With DFT-LDA, we obtain for cubic palladium(111) (space group Fm-3m) (thickness t = 17.9 Å) a DOS within ~0.2 eV of EF of 2.200 states/eV per atom.

With DFT (PBE), we obtain for a two-dimensional structure of monoclinic ReMoNbS6 (space group Cm) (1 layer thick) a CBM depth below vacuum of 4.56 eV.

Calculations on an As_Ge center in triclinic Si6C5Ge (space group P1) (site fraction 1/4) with DFT (PBEsol) yield a DOS within ~0.4 eV of EF of 0.099 states/eV per atom.

Calculations on a sheet of Mo2S3Se (space group P21/m) (1 layer) with r²SCAN+D3(BJ) yield a mean nearest-neighbour distance of 2.420 angstrom, a thickness excluding van der Waals radii of 3.264 angstrom, a length of lattice vector a of 3.204 angstrom and a cell parameter along the b axis of 5.544 angstrom.

With DFT-LDA, we obtain for Fe substituting for Mo in 2H-MoTe2 (space group P63/mmc) (under +2% of biaxial strain in the (0001) plane, 1 in 8) (remark: doubtful: it includes the strain energy of another functional's geometry) a substitutional energy of 1.47 eV.

Calculations on a neutral Si vacancy (next to 6 Hf and 2 Si) in C49 HfSi2 (space group Cmcm) (30-atom cell, Si-rich) with WC (remark: doubtful: it includes the strain energy of another functional's geometry) yield a formation energy E_f of 1.09 eV.

Calculations on As substituting for P in hexagonal Li3P (space group P63/mmc) (under +2% of biaxial strain in the (0001) plane, 1 in 18) with HSE03 yield a calculated maximum gap around the Fermi energy of 1.239 eV and a calculated ε(lowest unoccupied) − ε(highest occupied) of 1.239 eV.

With AM05, we obtain for orthorhombic rhodium germanide a DOS within ~0.4 eV of EF of 0.441 states/eV per atom.

Calculations on orthorhombic CoReP (space group Pnma) with SevenNet-l3i5 (machine-learned potential) yield a compression modulus of 287 GPa.

With DFT (PBEsol), we obtain for the (110) surface of MgO (space group Fm-3m) (10.5 Å film) a CBM depth below vacuum of 2.74 eV. Experiment gives MgO (Fm-3m) an electron affinity of 1 eV.

Calculations on a two-dimensional structure of monoclinic molybdenum dibromide dioxide (space group Cc) (2-layer slab) with HSE06@PBE (remark: doubtful: the step to a band edge, which was taken from another method's bands, may not hold here) yield a CBM depth below vacuum of 5.33 eV.

Calculations on a Pb_In center in wurtzite indium antimonide (dopant: Pb, 25%) with PBEsol+D3(BJ) yield a calculated ε(lowest unoccupied) − ε(highest occupied) of 0.000 eV.

With r²SCAN+D3(BJ), we obtain for a two-dimensional structure of monoclinic BiSbSeTe2 (space group P2/m) (2-layer slab) a directional harmonic mean hole mass ⟨1/mh*⟩⁻¹ of 0.420 m_0.

With DFT (PBE), we obtain for diamond cubic silicon(001) (H-capped slab of thickness 9.6 Å) a surface energy referenced to the bulk and molecular H2 of 0.469 J m⁻².

Calculations on the (10-10) surface of VMoAs2 (space group P-3m1) (11.4 Å film) with DFT-LDA yield a workfunction of 4.92 eV.

Calculations on monoclinic gallium(III) sulfide(010) (thickness t = 12.8 Å) with HSE06@PBE yield an ionization potential (IP) of 6.61 eV.